First-principles data

At the HSE06 hybrid DFT level, a C dangling bond (backed by three C, a C on a Si site of the top layer) with added CH3 near the interface of SiO2 on the polar faces of 4H-SiC (model 4) (1.1 Å into the 4H-SiC from interface 1, the Si face, (0001), of 4H-SiC against SiO2) (remark: one site in one model; the site was built around H, so may be tight; a lower structure may be missing; its depth differs with its charge; not checked against measurements) shows a passivation reaction energy (negative if exothermic) exchanging atoms with graphite and H2 molecules (Fermi level at mid-gap of 4H-SiC) of -1.60 eV and a passivation reaction energy (negative if exothermic) from CH4, releasing 1/2 H2 (Fermi level at mid-gap of 4H-SiC) of -0.23 eV.